Simulation summary

DFT (r2SCAN) predicts that HSeTl in No. 11 has a highest hole effective mass in any crystal direction of 3.17 m_0, an energy separation to the next band at the valence band maximum of 0.64 eV, a minimum CB to CB+1 separation ΔE<sub>min</sub> around the CBM of 0.42 eV, a smallest energy separation to the next band among states near the valence band maximum of 0.55 eV, an energy of the lowest opposite-spin conduction state above the conduction band minimum of 0.00 eV and an abs(E<sub>v</sub>↑ − E<sub>v</sub>↓) of 0.00 eV.

DFT (r2SCAN) gives beryllium chromate (BeCrO<sub>4</sub>) in No. 82 a highest hole effective mass in any crystal direction of 7.26 m_0, a hole DOS mass of 10.45 m_0, an energy separation to the next band at the valence band maximum of 0.00 eV and a smallest energy separation to the next band among states near the valence band maximum of 0.00 eV.

r2SCAN+rVV10 predicts that AgZn2GaTe4 in I-4 has a highest hole effective mass in any crystal direction of 0.51 m_0, an energy separation to the next band at the valence band maximum of 0.00 eV, a minimum CB to CB+1 separation ΔE<sub>min</sub> around the CBM of 1.32 eV, a smallest energy separation to the next band among states near the valence band maximum of 0.00 eV, an energy of the lowest opposite-spin conduction state above the conduction band minimum of 0.00 eV and an abs(E<sub>v</sub>↑ − E<sub>v</sub>↓) of 0.00 eV.

DFT (r2SCAN) gives zinc titanium nitride (ZnTiN<sub>2</sub>) in No. 26 a highest hole effective mass in any crystal direction of 4.07 m_0, an energy separation to the next band at the valence band maximum of 0.33 eV, a minimum CB to CB+1 separation ΔE<sub>min</sub> around the CBM of 0.01 eV, a smallest energy separation to the next band among states near the valence band maximum of 0.00 eV, a heavier-carrier mean m* of 1.36 m_0 and a heavier-to-lighter carrier mean effective mass ratio of 1.07.

r2SCAN+rVV10 gives Mg<sub>2</sub>P<sub>2</sub>Se<sub>6</sub> in No. 162 a highest hole effective mass in any crystal direction of 2.35 m_0, an energy separation to the next band at the valence band maximum of 0.66 eV, a minimum CB to CB+1 separation ΔE<sub>min</sub> around the CBM of 0.04 eV and a smallest energy separation to the next band among states near the valence band maximum of 0.44 eV.

DFT (r2SCAN) gives Ba2Mn2SbPF2 in P4mm (remark: or more) a highest hole effective mass in any crystal direction of 50 m_0.

r2SCAN+rVV10 predicts that As<sub>2</sub>CaZn<sub>2</sub> in No. 164 has a highest hole effective mass in any crystal direction of 0.56 m_0, an energy separation to the next band at the valence band maximum of 0.00 eV, a minimum CB to CB+1 separation ΔE<sub>min</sub> around the CBM of 0.68 eV, a smallest energy separation to the next band among states near the valence band maximum of 0.00 eV, a heavier-carrier mean m* of 0.33 m_0 and a contrast between electron and hole directions of 4.9.

DFT (r2SCAN) gives SrMnZnAs2 in P3m1 a highest hole effective mass in any crystal direction of 0.82 m_0, an energy separation to the next band at the valence band maximum of 0.28 eV, a minimum CB to CB+1 separation ΔE<sub>min</sub> around the CBM of 0.21 eV and a smallest energy separation to the next band among states near the valence band maximum of 0.22 eV.

DFT (r2SCAN) predicts that O<sub>7</sub>Rb<sub>2</sub>Sb<sub>4</sub> in No. 2 has a highest hole effective mass in any crystal direction of 7.59 m_0, an energy separation to the next band at the valence band maximum of 0.31 eV, a minimum CB to CB+1 separation ΔE<sub>min</sub> around the CBM of 0.45 eV, a smallest energy separation to the next band among states near the valence band maximum of 0.00 eV, an energy of the lowest opposite-spin conduction state above the conduction band minimum of 0.00 eV and an abs(E<sub>v</sub>↑ − E<sub>v</sub>↓) of 0.00 eV.

r2SCAN+rVV10 gives yttrium oxyiodide (YOI) in No. 129 a highest hole effective mass in any crystal direction of 2.90 m_0, an energy separation to the next band at the valence band maximum of 0.30 eV, a minimum CB to CB+1 separation ΔE<sub>min</sub> around the CBM of 0.00 eV, a smallest energy separation to the next band among states near the valence band maximum of 0.00 eV, an energy of the lowest opposite-spin conduction state above the conduction band minimum of 0.00 eV and an abs(E<sub>v</sub>↑ − E<sub>v</sub>↓) of 0.00 eV.

r2SCAN+rVV10 gives beta-bismuth monoiodide a highest hole effective mass in any crystal direction of 10.49 m_0, an energy separation to the next band at the valence band maximum of 0.50 eV, a minimum CB to CB+1 separation ΔE<sub>min</sub> around the CBM of 0.33 eV, a smallest energy separation to the next band among states near the valence band maximum of 0.31 eV, a heavier-carrier mean m* of 0.78 m_0 and a contrast between electron and hole directions of 2.2.

r2SCAN+rVV10 predicts that BiKMg in No. 129 (remark: or more) has a highest hole effective mass in any crystal direction of 50 m_0.

r2SCAN+rVV10 predicts that LiMnSb in No. 186 has a highest hole effective mass in any crystal direction of 2.06 m_0, an energy separation to the next band at the valence band maximum of 0.31 eV, a minimum CB to CB+1 separation ΔE<sub>min</sub> around the CBM of 0.00 eV and a smallest energy separation to the next band among states near the valence band maximum of 0.00 eV.

DFT (r2SCAN) gives tin(II) iodide (SnI<sub>2</sub>) in No. 51 a highest hole effective mass in any crystal direction of 1.30 m_0, an energy separation to the next band at the valence band maximum of 0.17 eV, a minimum CB to CB+1 separation ΔE<sub>min</sub> around the CBM of 0.95 eV, a smallest energy separation to the next band among states near the valence band maximum of 0.01 eV and a r2SCAN mean in-plane electron effective mass m<sub>e</sub>* of 0.15 m_0.

r2SCAN+rVV10 gives bismuth tellurobromide (BiTeBr) in No. 156 a highest hole effective mass in any crystal direction of 0.93 m_0, an energy separation to the next band at the valence band maximum of 0.67 eV, a minimum CB to CB+1 separation ΔE<sub>min</sub> around the CBM of 0.78 eV, a smallest energy separation to the next band among states near the valence band maximum of 0.56 eV and an average in-plane hole effective mass of 0.93 m_0.

DFT (r2SCAN) gives spinel Al<sub>2</sub>HgS<sub>4</sub> a highest hole effective mass in any crystal direction of 0.70 m_0, an energy separation to the next band at the valence band maximum of 0.00 eV, a minimum CB to CB+1 separation ΔE<sub>min</sub> around the CBM of 0.37 eV and a smallest energy separation to the next band among states near the valence band maximum of 0.00 eV.